Calculated properties

metal-insulator-metal stack of monoclinic (010) HfO₂ with (001) TiN electrodes, N atom (bonded to 5 Ti at 2.09 to 2.15 Å and 1 La at 2.84 Å; bonded to the added La; in the electrode's outer plane) at La on Hf's site (2.8 Å into the monoclinic HfO2(010) from the electrode's outer plane) in a stack by PBEsol ΔSCF on r²SCAN geometries (remark: atoms' shifts narrowly missed their lab check; one small model of the interface; the stack has a lower, rebuilt form) -> N 1s core-level binding energy referenced to EF and calibrated against one experimental peak 397.04 eV, ΔEB(N 1s) relative to the electrode-interior average without the defect -0.23 eV, nitrogen 1s chemical shift excluding final-state screening, referred to the average photoemission line inside the electrode when the defect is not present -0.19 eV, ΔEB(N 1s), final-state component, with zero at the mean line inside the electrode of the defect-free stack -0.04 eV
bare Ru(0001) surface, N atom (in C6H18N3Ti; bonded to 2 C and Ti) of the adsorbed product of the step Ti(NMe2)4 → Ti(NMe2)3* + NMe2*, coverage = 0.99/nm2 by RPBE ΔSCF on r²SCAN+rVV10 geometries (remark: its lab check passed, but had no case like this; the product may have lower forms; the hole is probably overscreened in this small cell) -> N 1s core-level binding energy relative to EF (calibrated against one experimental peak) 397.79 eV
β-Si₃N₄(0001) slab terminated by 6.0 NH₂ and 6.0 NH per square nanometer of surface, surface N atom (bonded to 2 Si, and to Si of the adsorbate; 1.3 Å below the adsorbate-free surface's top heavy atom) beside the adsorbed product of the step N-H* + N-SiCl3* → (N)2SiCl2* + HCl (earlier: SiCl4 binds at N-H and loses Cl as HCl), coverage = 0.67/nm2 by HSE06 ΔSCF on r²SCAN+rVV10 geometries (remark: its lab check passed, but had no case like this; the product may have lower forms) -> nitrogen 1s ionisation energy referred to the adsorbate-free surface's vacuum level after calibration against a single measured line 401.49 eV, nitrogen 1s core-electron binding energy shift (ΔCEBE) from the same level in the substrate 1.05 eV
α-cristobalite SiO2(101) with 4.9 single silanols per nm², N atom (in C6H20GeHfN3O3; bonded to 2 C and Hf; one of 3 alike) of the adsorbed product of the step Ge-O-H* + Hf(NMe2)4 → Ge-O-Hf(NMe2)3* + HNMe2 (earlier: GeCl4 binds at O-H and loses Cl as HCl, then H2O replaces the grafted group's Cl with OH, releasing HCl (three times)), coverage 0.61 per nm² by PBEsol ΔSCF on r²SCAN+rVV10 geometries (remark: its lab check passed, but had no case like this; the product may have lower forms) -> nitrogen 1s ionisation energy referred to the adsorbate-free surface's vacuum level after calibration against a single measured line 403.08 eV
amorphous Al2O3 with 7.2 OH per nm², N atom (in C8H25MoN4; bonded to 2 C and Mo; accepting an H bond from O) of reacted Mo(NMe2)4 (turned into C8H25MoN4 (with H from the slab, on O)), coverage 0.90 per nm² by r²SCAN ΔSCF on r²SCAN+rVV10 geometries (remark: its lab check passed, but had no case like this; one small patch, and a learned potential made the glass; the surface is metastable, as it has a lower form; other products may be lower) -> nitrogen 1s ionisation energy referred to the adsorbate-free surface's vacuum level after calibration against a single measured line 403.51 eV
bare Mo(110), N atom (in C5H15N2Si; bonded to 2 C and Si) of reacted SiMe2(NMe2)2 (split into C5H15N2Si (on Mo) and CH3 (on Mo)), coverage 0.89 per nm² by r²SCAN ΔSCF on r²SCAN+rVV10 geometries (remark: its lab check passed, but had no case like this; other products may be lower; the hole is probably overscreened in this small cell) -> N 1s core-level binding energy relative to EF (calibrated against one experimental peak) 398.50 eV
(3NH₂ + NH₃)/AlN(0001) with one adsorbate on each top-layer Al, surface N atom (bonded to 2 H and Al; accepting 3 H bonds from N, donating 2 H bonds to N; level with the surface's top heavy atom; one of 9 alike) by PBEsol ΔSCF on r²SCAN+rVV10 geometries (remark: its lab check passed, but had no case like this; the slab has an unscreened polarization field) -> N 1s core ionization energy (vacuum-level reference, calibrated using one measured peak) 401.56 eV
amorphous Al2O3 between TaN(001) electrodes with 4.8 more O per nm², N atom (bonded to 5 Ta at 2.17 to 2.32 Å; in the electrode's outer plane) in a stack by PBEsol ΔSCF on r²SCAN geometries (remark: atoms' shifts narrowly missed their lab check; one small model of the interface; the stack has a lower, rebuilt form) -> N 1s core-level binding energy referenced to EF and calibrated against one experimental peak 397.74 eV, N 1s core-level shift relative to the mean binding energy inside the electrode -0.69 eV, nitrogen 1s binding energy shift excluding final-state screening, measured from the average line inside the electrode -0.66 eV, final-state contribution to the N 1s core-level shift relative to the mean line inside the electrode -0.03 eV
OH-terminated amorphous HfO₂ (6.7 OH nm⁻²), N atom (bonded to 2 C and Hf; accepting an H bond from O) of intact adsorbed Hf(NMe2)4, coverage = 0.84/nm2 by PBEsol ΔSCF on r²SCAN+rVV10 geometries (remark: its lab check passed, but had no case like this; one small patch, and a learned potential made the glass; at best metastable, as a reacted form is lower; a bond of the surface opens) -> nitrogen 1s ionisation energy referred to the adsorbate-free surface's vacuum level after calibration against a single measured line 402.82 eV
SiO2 on the polar faces of 4H-SiC (model 4), added N atom (bonded to 3 C at 1.56 to 1.57 Å; 0.9 Å into the 4H-SiC from the interface at the Si face (0001) of 4H-SiC) at a C dangling bond (backed by three C, a C on a Si site of the top layer) with N in place of the C (charge 0; 0.9 Å into the 4H-SiC from the interface at the Si face (0001) of 4H-SiC) in a stack by HSE06 ΔSCF (remark: atoms' shifts narrowly missed their lab check; one small model of the interface) -> N 1s binding energy relative to the 4H-SiC valence band maximum, calibrated to one measured line 397.62 eV
bare Rh(111) surface, N atom (bonded to 3 Rh of the surface) of reacted NF3 (split into N (on Rh) and 3 × F (on Rh)), coverage = 1.01/nm2 by PBEsol ΔSCF on r²SCAN+rVV10 geometries (remark: its lab check passed, but had no case like this; other products may be lower) -> N 1s core-level binding energy relative to EF (calibrated against one experimental peak) 397.64 eV
bare W(110) surface, N atom (bonded to 3 W of the surface) of reacted NF3 (split into N (on W) and 3 × F (on W)), coverage = 0.88/nm2 by PBEsol ΔSCF on r²SCAN+rVV10 geometries (remark: its lab check passed, but had no case like this; other products may be lower) -> N 1s core-level binding energy relative to EF (calibrated against one experimental peak) 396.58 eV
gaseous 1-dimethylamino-2-methyl-2-propanol (Hdmamp), N atom (bonded to 3 C), gas phase, single molecule by RPBE ΔSCF on r²SCAN+rVV10 geometries -> N 1s core ionization energy (vacuum-level reference, calibrated using one measured peak) 404.75 eV, ΔBE(N 1s) vs. gas-phase NH₃ (reference N bonded to 3 H) -0.77 eV
bare Cu(111) surface, N atom (bonded to C and N, and to Cu of the surface) of intact adsorbed 1,2,4-triazole, coverage = 1.14/nm2 by RPBE ΔSCF on r²SCAN+rVV10 geometries (remark: its lab check passed, but had no case like this) -> N 1s core-level binding energy relative to EF (calibrated against one experimental peak) 400.20 eV
clean TiN(100), surface N atom (bonded to 5 Ti, and to Hf of the adsorbate; level with the adsorbate-free surface's top heavy atom) beside intact adsorbed Hf(OMe)4, coverage = 0.86/nm2 by r²SCAN ΔSCF on r²SCAN+rVV10 geometries (remark: its lab check passed, but had no case like this) -> N 1s core-level binding energy relative to EF (calibrated against one experimental peak) 397.63 eV, nitrogen 1s core-electron binding energy shift (ΔCEBE) from the same level in the substrate 0.42 eV, initial-state contribution to the N 1s core-level shift relative to the substrate peak 0.23 eV, N 1s XPS shift due to final-state effects, measured from the substrate's own peak 0.19 eV
bare amorphous InGaZnO4, N atom (bonded to 2 C and Hf, and to In of the surface) of intact adsorbed Hf(NMe2)4, coverage 0.86 per nm² by HSE06 ΔSCF on r²SCAN+rVV10 geometries (remark: its lab check passed, but had no case like this; one small patch, and a learned potential made the glass; partly dissociated, with a bond stretched by over 18%) -> nitrogen 1s ionisation energy referred to the adsorbate-free surface's vacuum level after calibration against a single measured line 404.00 eV